bare wurtzite ZnO(10-10), O atom (in C5HF6O2; bonded to C, and to Zn of the surface; one of 2 alike) of reacted hexafluoroacetylacetone (enol) (split into C5HF6O2 (on Zn) and H (on O)), coverage 0.75 per nm² by PBEsol ΔSCF on r²SCAN+rVV10 geometries (remark: its lab check passed, but had no case like this; other products may be lower) -> O 1s BE (vs. E_vac of the adsorbate-free surface, one-point calibration to experiment) 537.26 eV, ΔBE(O 1s) vs. the substrate peak 1.65 eV
hydroxylated (001) face of anatase-phase TiO2 bearing 4.7 terminal OH groups per square nanometer, surface Ti atom (bonded to 5 O, and to O of the adsorbate; 1.4 Å below the adsorbate-free surface's top heavy atom) beside the adsorbed product of the step O-TiF3* + H2O → O-TiF2(OH)* + HF (earlier: TiF4 binds at O-H and loses F as HF), 0.78 nm⁻² coverage by r²SCAN ΔSCF on r²SCAN+rVV10 geometries (remark: its lab check passed, but had no case like this; the real surface's full reconstruction is left out; the product may have lower forms; less sure for a transition metal in a compound) -> ΔBE(Ti 2p3/2) vs. the substrate peak -0.07 eV, initial-state term of ΔE_B(Ti 2p3/2) relative to the substrate line -0.19 eV, screening component of the substrate-referenced titanium 2p3/2 binding-energy shift 0.12 eV
aqueous [WO3(C2H3NO2)]²⁻, distorted trigonal bipyramidal, singlet, ligand bound by 1 O on N and 1 carbonyl O; ligand, in any protonation state: acetohydroxamate by ωB97M-V/SMD//B3LYP-D4 with no outer waters -> highest occupied orbital eigenvalue ε_H -8.293 eV, energy of the lowest unoccupied molecular orbital (which may be diffuse) 1.082 eV, continuum solvation energy -872.7 kJ mol⁻¹, μ about the COM 6.15 D
amorphous HfF4, ligand transfer F* + HBr → Br* + HF, which hands Br to a top Hf atom (originally bonded to 6 F), 1.39 nm² cell by r²SCAN+rVV10 (remark: one site of one small amorphous model) -> q_Bader(F, reacting atom) at the TS -0.69 e, q_Bader(Hf, reacting atom) at the TS 2.86 e, q_Bader(H, reacting atom) at the TS 0.40 e, q_Bader(Br, reacting atom) at the TS -0.33 e
MgO (space group Fm-3m), Ga on Mg's site next to N on O's site, in its lowest form at each charge by DD-r²SCAN (remark: not checked against measurements) -> relaxation volume of the defect with charge 0 1.7 Å³, minimum dE_f/dε over defect orientations for biaxial tensile strain in the (001) plane, charge state 0 -48 meV/%, (dE_f/dε_∥)_max over orientations, (001) biaxial strain, tension positive, q = 0 -17 meV/%, dE_f/dε for uniaxial stress ∥ [110] (ε > 0 in tension, q = 0, min. over orientations) -22 meV/%, strain derivative of the defect formation energy for uniaxial stress along [110] (tensile strain positive), charge state 0, maximum over defect orientations -8 meV/%
cubic Al3Sc (space group Pm-3m, #221), Re diffusing by the vacancy mechanism, replacing aluminum, with an aluminum-site vacancy as its partner by RPBE on r²SCAN geometries (remark: the same calculation in r2SCAN missed its lab check) -> diffusion activation energy at constant vacancy concentration 2.20 eV
Ga vacancy near the interface between Al2O3 and Ga-terminated GaAs(001), 6.1 Å into the GaAs from interface 1, the upper cation-terminated (001) face of GaAs against Al2O3, site bonded to 4 As by HSE (remark: one site in one model; a metastable level; the defect moves or rebonds away from this site; not converged with the cell's size; this method missed its lab check) -> vertical transition level relative to the valence band maximum of GaAs, q = 0 → +1 0.50 eV, structural relaxation energy after vertical charging, q = 0 to q = +1 0.44 eV, ΔQ = (Σ m_i ΔR_i²)^½ between charge states +1 and 0 5.0 amu^½ Å
hydroxylated α-cristobalite SiO2(101) with 4.9 single silanols per nm², reaction O-V(NMe2)3* → O-V(NMe2)(NMeCH2)* + HNMe2 (hydrogen transfer between ligands; following O-H* + V(NMe2)4 → O-V(NMe2)3* + HNMe2; the grafted V is bonded to one O of the surface), in-plane supercell area 1.63 nm² by r²SCAN+rVV10 (remark: the reference surface isn't in its lowest form) -> d(V-C) of the new bond, product 2.02 Å
InGaZnO4 (R3m) with Sb on 25% of the Zn sites (3.1×10²¹ cm⁻³), crystal with Ga and Zn in separate layers, periodic array of neutral dopants, at the undoped r2SCAN lattice, site symmetry 1, no spin-orbit coupling by r²SCAN (remark: the same calculation in HSE06 missed its lab check; the host is distorted throughout the cell; another form is close in energy, and other methods may prefer it) -> Moss–Burstein shift from rigid-band filling of the pure host to the same electron concentration 1.984 eV, rigid-band electron optical effective mass of the undoped host at equal carrier density 0.659 m0, unscreened free-carrier plasma energy from rigid filling of the undoped host's conduction bands to the same electron concentration 2.53 eV
a shorted capacitor of monoclinic (P21/c) Hf0.5Zr0.5O2 (001) between RuAl(110) electrodes, 8 cation planes thick, ordered alloy, clamped to the polar phase's lattice, twofold axis a along the polar phase's long axis, CsCl-type RuAl strained to fit the film, abrupt single-domain model, at the narrower of its two interfaces by r²SCAN+rVV10 (remark: not checked against measurements) -> areal density of contacts between oxygen in the film and aluminum in the electrode 5.0 per nm², min. contact length (film O to electrode Al) 1.81 Å, average O(film)–Al(electrode) contact distance 1.87 Å, areal density of contacts between oxygen in the film and ruthenium in the electrode 7.6 per nm², min. contact length (film O to electrode Ru) 2.17 Å, average O(film)–Ru(electrode) contact distance 2.25 Å
beta-Si3N4 (space group P63/m), interstitial Ta, net spin 0 μB at charge -1 and 1 μB at charge -2, in a metastable form at charge -1 by HISS (remark: one charge is never the lowest (negative U); a lower electronic state was found; the same atoms are lower as another defect; such barriers missed their lab check, and real ones can be far lower) -> E_b,n (classical, CC diagram, q = -1 before capture) 0.93 eV, Marcus barrier for electron capture in charge state -1 0.83 eV
formation of SnCl and GeH3Cl from SnCl2 and GeH3 via gas-phase abstraction by ωB97M-V//ωB97X-D3(BJ) -> Eckart tunnelling factor κ at 100 °C for the highest TS 1, Eckart tunnelling factor κ at 200 °C for the highest TS 1, Eckart tunnelling factor κ at 300 °C for the highest TS 1, Eckart tunnelling factor κ at 400 °C for the highest TS 1
wurtzite AlN (space group P63mc, #186), Ti(Al) center, charge -1, spin 1, about C3v symmetry, nucleus: Al with 4 N at 1.89 to 1.93 Å, 4.73 Å from the atom with the most spin by PBEsol on HSE06 geometries (remark: the isotropic part lacks core polarization) -> a_iso(²⁷Al) -0.69 MHz, ²⁷Al dipolar hyperfine coupling b (A_∥ = a_iso + 2b) 0.01 MHz
amorphous In-Ga-Zn-O (In:Ga:Zn = 2:3:1), O atom (bonded to 2 In, 1 Ga and 1 Zn; to 1 In, 1 Ga and 1 Zn without the defect; 3.20 Å from the defect) at an O vacancy (charge 0; the missing O was bonded to 1 In, 1 Ga and 2 Zn; nearest metals Ga at 1.3 Å, Zn at 1.8 Å, Zn at 1.9 Å, In at 2.4 Å and In at 3.3 Å) by r²SCAN (remark: not checked against measurements; a learned potential made the glass; with the core hole its sign may differ) -> O 1s binding energy shift in the initial-state approximation, relative to the O mean in the pristine film -0.24 eV, initial-state O 1s core-level shift (CLS) from the same atom's binding energy in the pristine structure 0.09 eV
gaseous BMe(NH2), name: amido(methyl)boron by binary-encounter-Bethe (BEB) theory on Hartree-Fock orbitals with an ωB97M-V threshold (remark: this method missed its lab check) -> peak total electron-impact ionisation cross-section 7.63 Å²
GaF3(01-12) at its fivefold site, top Ga atom (originally bonded to 5 F) carrying 3 C2H5 (the surface has 3 F fewer), 2.01 nm² slab cell by r²SCAN+rVV10 (remark: a state may be metastable) -> Bader net atomic charge (NAC) of Ga 1.41 e, total ligand charge from Bader analysis -0.93 e, outward shift of the Ga atom 3.78 Å, minimum bond length of the Ga atom to the surface 1.94 Å, number of bonds still linking the Ga atom to the surface 1
otherwise clean GaAs(001)-c(4×4)α, reaction C2H5* + H* → C2H6(g) (recombinative desorption) at the two atoms of one dimer (Ga-C2H5 and As-H), the dimer is the middle one of its block, 1.28 nm² cell by r²SCAN+rVV10 (remark: this method missed its lab check on barriers; the surface rearranged as it relaxed) -> activation barrier 1.42 eV, reverse reaction barrier relative to the adsorbed product state 1.86 eV
monolayer boron phosphide on a polar monolayer of CuInP2Se6, 2×2 on 1×1 cells, the polar layer strained to fit, the polar layer's dipole away from boron phosphide, which lies on its side without the Cu by HSE06 on r²SCAN+rVV10 geometries (remark: not checked against measurements) -> computed E_gap 1.19 eV
HfZrO4 (space group Pc), Sr on Hf's site next to Y on Hf's site, an ordered alloy, in its lowest form at each charge by HSE (remark: the pair may not be bound; not checked against measurements) -> relaxation volume in charge state -3 with the Fermi level at the valence band maximum 23.7 Å³, defect relaxation volume in charge state -3 at E_F = E_CBM 18.5 Å³, dE_f/dε_∥ ((001) biaxial strain, tension positive, charge state -3, E_F = E_VBM) -379 meV/%, dE_f/dε (uniaxial stress ∥ [100], tensile ε > 0, q = -3, E_F = E_VBM) -42 meV/%
undercoordinated Si site (one dangling bond, three bonds to Si) occupied by As instead of Si near the interface between a film of HfO2 and its Si(001) substrate, distance from interface 1 0.6 Å, within Si, upper (001) face adjoining HfO2 by HSE (remark: one site in one model; shallow levels aren't counted) -> stable charge state throughout the Si band gap 0.00 e
bixbyite In2O3, Si(O) center, q = +4, Si relaxed off-site to a vacancy–interstitial-like geometry, no electron–phonon scattering, defect density 1e20 cm⁻³, T = 300 K, relaxation time approximation by PBEsol (partly with r²SCAN force constants) + T-matrix and Boltzmann transport (remark: the same calculation in r2SCAN missed its lab check on dopants that give free carriers; the defect's scattering is probably a little low) -> frequency below which phonons carry 50% of the heat 1.1 THz, MFP below which phonons contribute 50% of the lattice thermal conductivity 83 nm
CuAu-I ordered InGaAs2 (space group P-4m2), Be on Ga's site next to a vacancy of As, In and Ga in alternate (001) planes (the real alloy is mostly random), charge +2, Cs symmetry by r²SCAN -> mean bond length d_Be–As from the defect Be to its 3 nearest As atoms (64-atom host supercell, 1×1×1 k-mesh) 2.231 Å, net spin magnetic moment 0 μ_B
HfC (space group Fm-3m), dissolved Sb, rich limits set by the pure elements or spontaneous vacancies, ignoring other compounds by r²SCAN (remark: not checked against measurements) -> Hf-rich equilibrium activation enthalpy of interstitial diffusion, with its most stable site as the zero of energy 9.48 eV, C-rich equilibrium activation enthalpy of interstitial diffusion, with its most stable site as the zero of energy 9.68 eV
Si-I, Ag(Si)–H(i), minimum-energy configuration at every charge state by HSE -> lowest principal value of the defect elastic dipole, q = -1, Fermi energy at the valence-band maximum (expansion positive) 0.4 eV, intermediate principal value of the elastic dipole tensor (positive = expansive) for charge state -1, Fermi level at the VBM 5.9 eV, maximum eigenvalue of the elastic dipole tensor P_ij for q = -1 and E_F = E_VBM (positive = expansive) 10.9 eV